Crystal	Space group	System	Functional	γ_surf [J/m²]
Ba2Mg(BO3)2	R-3m	(0001) surface	DFT-r2SCAN	0.4
RbAlO2	Fd-3m	(111) surface	DFT-r2SCAN	1.1
HoIn	Pm-3m	(221) surface	DFT-r2SCAN	1.1
Mg2TeO5	Cmcm	(100) surface	r2SCAN+rVV10	1.1
Al2PrSi2	P-3m1	(10-13) face	DFT-r2SCAN	0.9
SSbSc2	Pnma	(013) face	DFT-r2SCAN	0.9
SiZr2	I4/mcm	(312) face	DFT-r2SCAN	2.1
CuAl2-type Ta2Ni	I4/mcm	(112) surface, no spin	DFT-r2SCAN	2.9
B6Ba2O12Pb	R-3	(0001) face	DFT-r2SCAN	0.2
La2AlGe2	C2/c	(20-1) surface	r2SCAN+rVV10	1.0
Gd	R-3m	(10-14) face	DFT-r2SCAN	0.9
Sr5Fe5O14	C2/m	(40-1) surface	DFT-r2SCAN	1.1
AlHf2Os3	R-3m	(01-15) face	DFT-r2SCAN	2.4
AgI3In2	Pnma	(102) face	r2SCAN+rVV10	0.2
Co2GaHo2	Immm	(114) face	DFT-r2SCAN	1.4
Hg2TeS	Pna21	(320) surface	r2SCAN+rVV10	0.2